| Formula | Symmetry | Case | Theory | Remark | Result |
|---|---|---|---|---|---|
| niobium trialuminide | #139 | aluminum-site vacancy complexed with oxygen in an interstitial position, vacancy on the 4d Al site, D022 structure | DFT (r2SCAN) | not checked against measurements | defect formation energy relative to the lowest-energy O site at the Al-rich limit where a native defect becomes spontaneous 3.96 eV; defect formation energy relative to the lowest-energy O site at the Nb-rich limit where a native defect becomes spontaneous 0.91 eV; formation energy above that of the most favorable O site, for chemical potentials at the middle of their allowed range 1.77 eV |
| Al8Mo3 | #12 | molybdenum-site vacancy complexed with oxygen in an interstitial position, vacancy on the 4i Mo site, cell with β = 101° | RPBE | not checked against measurements | defect formation energy relative to the lowest-energy O site at the Al-rich limit where a native defect becomes spontaneous 0.30 eV; defect formation energy relative to the lowest-energy O site at the Mo-rich limit where a native defect becomes spontaneous 1.17 eV; formation energy above that of the most favorable O site, for chemical potentials at the middle of their allowed range 0.30 eV |